Computed values

crystal & case & theory & result & measured \\
\hline
rock-salt MgO & uniaxial [001] strain of +2% & rigid-ion Morse (force field) & ΔE vs. the undeformed cell 2.607 meV/atom; uniaxial stress (tension positive) 4.234 GPa & - \\
hawleyite (CdS) & uniaxial [110] strain of +1% & SOGGA11-X & computed minimum direct energy gap 3.843 eV & unstrained CdS (cubic, F-43m): band gap = 2.5 eV (298 K) \\